DFT results

Formula & Case & Functional & Remark & Result \\
\hline
additional F atom in a-Ta50C25N25 & in one simulation cell, at the energetically most favorable site, 2.12, 2.16 and 2.52 Å from neighboring Ta atoms & r2SCAN meta-GGA & a most stable site has a host atom moved to another place, and a lower one may have been missed; a learned potential made the glass & Bader charge of F -0.79 e; rough partial volume of F 9.7 Å³; largest displacement of a host atom (one of Ta) 2.08 Å \\
bare (110)-oriented tungsten surface & F atom (bonded to 2 W of the surface; one of 2 alike) of reacted CF3 (split into CF (on W) and 2 × F (on W)), 0.88 nm⁻² coverage & r2SCAN on r2SCAN+rVV10 geometries & other products may be lower & Bader charge of F (ground state) -0.72 e; Bader charge of F (with the core hole, counting its charge) -0.06 e; adsorbate's gain of Bader electrons with the core hole (which overstates the charge transfer) 0.39 \\
bare (111)-oriented aluminum surface & F atom (in C4F4; bonded to C; one of 4 alike) of reacted hexafluorobutadiene (split into 2 × F (on Al) and C4F4 (on Al)), 0.91 nm⁻² coverage & r2SCAN on r2SCAN+rVV10 geometries & other products may be lower & Bader charge of F (ground state) -0.67 e; Bader charge of F (with the core hole, counting its charge) 0.02 e; adsorbate's gain of Bader electrons with the core hole (which overstates the charge transfer) 0.48; range of the initial-state F 1s shifts over the like atoms (highest less lowest) 0.42 eV \\
AlN(0001), with three F for every four top Al atoms & surface F atom (bonded to Al; accepting an H bond from Br; 0.1 Å below the adsorbate-free surface's top heavy atom) beside intact adsorbed HBr, coverage 1.00 per nm² & r2SCAN on r2SCAN+rVV10 geometries & the slab has an unscreened polarization field; at best metastable, as a reacted form is lower; a bond of the surface opens & Bader charge of F (ground state) -0.83 e; Bader charge of F (with the core hole, counting its charge) -0.03 e \\
a-SiO2 capped with 2.1 trimethylsiloxy and 2.1 OH groups per nm² & F atom (bonded to Hf; one of 4 alike) of intact adsorbed HfF4, 0.69 nm⁻² coverage & r2SCAN on r2SCAN+rVV10 geometries & one small patch, and a learned potential made the glass; the surface is metastable, as it has a lower form & Bader charge of F (ground state) -0.74 e; Bader charge of F (with the core hole, counting its charge) 0.02 e; adsorbate's gain of Bader electrons with the core hole (which overstates the charge transfer) 0.10; range of the initial-state F 1s shifts over the like atoms (highest less lowest) 0.24 eV \\
ZrO2(-111) (monoclinic, hydroxylated, bridging OH at 4.5 nm⁻²) & F atom (bonded to S, and to Zr of the surface) of intact adsorbed SF6, 0.75 nm⁻² coverage & r2SCAN on r2SCAN+rVV10 geometries & - & Bader charge of F (ground state) -0.69 e \\
additional F atom in a-Al60Ti40 & in one simulation cell, at the energetically most favorable site, 2.05, 2.05, 2.08 and 2.12 Å from neighboring Ti atoms & r2SCAN meta-GGA & a learned potential made the glass & Bader charge of F -0.87 e; rough partial volume of F 7.9 Å³; change in the cell's magnetic moment on adding F -1.18 μB; largest displacement of a host atom (one of Al) 0.40 Å \\
bare monoclinic HfO2(001) & F atom (bonded to 2 Hf of the surface; one of 2 alike) of reacted XeF2 (split into Xe (on Hf) and 2 × F (on Hf)), coverage 0.95 per nm² & r2SCAN on r2SCAN+rVV10 geometries & the surface is metastable, as it has a lower form; other products may be lower & Bader charge of F (ground state) -0.76 e; Bader charge of F (with the core hole, counting its charge) -0.01 e; adsorbate's gain of Bader electrons with the core hole (which overstates the charge transfer) 0.23 \\